## orthorhombic scandium indium aluminum nitride (Sc4InAlN6) [Pmm2]
HSE06 results
calculated largest energy gap near the Fermi level: 1.677 eV
calculated occupied-unoccupied gap: 1.677 eV

## CrFCl2 [Immm], S substituting for Cl, 1 in 16
LDA results
remark: doubtful
calculated largest energy gap near the Fermi level: 0.618 eV

## monoclinic FeC6N6H8O2 [C2/m], S incorporated on the N sublattice (S_N) (next to 2 C), sublattice concentration 1/12
HISS results
remark: doubtful
calculated largest energy gap near the Fermi level: 2.627 eV

## ferroelectric LiNbO3 [R3c], neutral F interstitial, 40-atom cell
GW (G0W0 from HSE06) results
remark: doubtful
calculated largest energy gap near the Fermi level: 3.390 eV
experimental value: undoped LiNbO3 (trigonal, R3c): band gap 4.0 eV

## ilmenite-type ZnGeO3, W incorporated on the Zn sublattice (W_Zn), sublattice concentration 1/8
r²SCAN+D3(BJ) results
remark: doubtful: the moment doesn't fit the electron count, so bands are partly filled on this k-mesh
calculated largest energy gap near the Fermi level: 2.803 eV
calculated occupied-unoccupied gap: 0.000 eV

## wurtzite ZnS [P6_3mc], Ni incorporated on the Zn sublattice (Ni_Zn), sublattice concentration 1/18
GGA-PBEsol results
calculated largest energy gap near the Fermi level: 1.428 eV
calculated occupied-unoccupied gap: 0.000 eV
experimental value: undoped ZnS (2H, P63mc): band gap 3.91 eV (2 K, gap at Gamma)

## Pb4SnZnTe6 [P1], neutral Pb vacancy (site 3 of 4), 36-atom cell
LDA results
calculated largest energy gap near the Fermi level: 0.578 eV
calculated occupied-unoccupied gap: 0.000 eV

## orthorhombic Ga2GeO5 [Pnnm], P incorporated on the O sublattice (P_O) (site 2 of 4), sublattice concentration 1/20
MS-B86bl results
calculated largest energy gap near the Fermi level: 1.217 eV
calculated occupied-unoccupied gap: 1.217 eV